Crystal	Case	Method	Remark	Result
amorphous Si3N4 with 4.3 NH2 and 4.3 NH per nm²	reaction [C8H17O3P]H* + HfCl4 → [C8H17O3P]HfCl3* + HCl at a full inhibitor layer of octylphosphonic acid (bound by OctPO3H2 + NH2* → PC8H18O3* + NH3; 4.3 per nm²), 1.16 nm² cell, gas at 10 Pa	transition-state theory on ωB97M-V//r²SCAN+rVV10	not checked against measurements; a chelated product may be lower; from a constrained structure, not a true saddle; its edge-sharing tetrahedra may be unusually reactive; one patch of a glass that a learned potential made; the slab has a lower form; the top may be a constrained point on the way into the layer; with estimated vibrations	log10 of the site-normalised net rate (s⁻¹) at 150 °C, parallel reactions not considered -10.1; log10 of the site-normalised net rate (s⁻¹) at 250 °C, parallel reactions not considered -8.4; log10 of the site-normalised net rate (s⁻¹) at 350 °C, parallel reactions not considered -7.3
amorphous HfO2 with 6.7 OH per nm² after the reaction O-H* + Ru(C6H6)(chd) → O-Ru(C6H6)(chd·H)*	reaction Ru(C6H6)(chd·H)* + H2 → RuH(C6H6)* + chd·H2, simulation cell cross-section 1.19 nm²	optB88-vdW//r²SCAN+rVV10	not checked against measurements; one patch of a glass that a learned potential made; other bonds change too	ΔE, separated reactants → adsorbed products 0.26 eV; overall reaction energy, separated reactants to separated products 0.82 eV; gaseous product desorption energy 0.55 eV
methylated amorphous SiO2 (a model of SiOCH), with 2.8 Si-CH3 and 1.4 OH per nm²	bis(1-dimethylamino-2-propoxo)copper adsorbed, 1.45 nm² cell	optB88-vdW//r²SCAN+rVV10	not checked against measurements; one patch of a glass that a learned potential made; the slab may have a lower form	molecular adsorption energy (negative if bound) -1.66 eV
clean (0001) surface of ruthenium	reaction [C8H17S]* + HfCp(NMe2)3 → NMe2* + [C8H17S]Hf(C5H5)(NMe2)2 (HfCp(NMe2)3 = (cyclopentadienyl)tris(dimethylamido)hafnium) at a full inhibitor layer of 1-octanethiol (bound by OctSH → C8H17S* + ½ H2; 5.7 per nm²), simulation cell cross-section 1.57 nm²	optB88-vdW//r²SCAN+rVV10	not checked against measurements; from a constrained structure, not a true saddle	ΔETS (vs. separated reactants) 9.68 eV; activation energy from the adsorbed state 10.40 eV
F-terminated amorphous Al2O3 (7.2 F nm⁻²)	reaction HfCl4 → HfCl3* + Cl* at a full inhibitor layer of (dimethylamino)trimethylsilane (bound by SiMe3(NMe2) → SiMe3(NMe2)*; 0.9 per nm²), simulation cell cross-section 1.11 nm²	optB88-vdW//r²SCAN+rVV10	not checked against measurements; from a constrained structure, not a true saddle; one patch of a glass that a learned potential made; the slab has a lower form	ΔETS (vs. separated reactants) -0.76 eV; activation energy from the adsorbed state 0.66 eV; ΔETS = ETS(with inhibitor) − ETS(without inhibitor), best site on each surface 0.45 eV
clean (110) surface of tungsten	reaction WF6 → WF5* + F* at a full inhibitor layer of butanethiol (bound by BuSH → C4H9S* + ½ H2; 6.1 per nm²), less one molecule per cell,, simulation cell cross-section 1.48 nm²	r²SCAN+rVV10	not checked against measurements; the inhibitors move aside, over an unknown barrier; the reference layer relaxed to a lower form	ΔE, separated reactants → adsorbed products -2.52 eV
bare TiN(100)	reaction [C6H5N]H* + AlH3(NMe3) → [C6H5N]AlH2(NMe3)* + H2 (AlH3(NMe3) = trihydrido(trimethylamine)aluminium) at a full inhibitor layer of aniline (bound by aniline → C6H6N* + ½ H2; 4.5 per nm²), 1.78 nm² cell, gas at 10 Pa	transition-state theory on r²SCAN+rVV10	not checked against measurements; its electronic state is in doubt; with estimated vibrations	Ea(from adsorbed state, 250 °C) in the Arrhenius rate law 2.03 eV; log10 of the forward prefactor in s⁻¹ at 250 °C, with the adsorbed state as the initial state 12.5; lg(k/s⁻¹) for the reaction starting from the adsorbed state, 250 °C -7.1
dimerized Si(100)-(2×1) surface saturated with one Cl atom per dimer atom	reaction MoOCl4 → MoOCl4 (which only trades Cl with the surface, and is left with no bond to it), surface cell area 1.18 nm², p = 10 Pa	transition-state theory on optB88-vdW//r²SCAN+rVV10	r2SCAN+rVV10 missed its lab check on sticking probabilities; a product has no bond to the surface, and might desorb; the saddle covers only part of the step	lg(k_rev/s⁻¹), T = 250 °C 4.1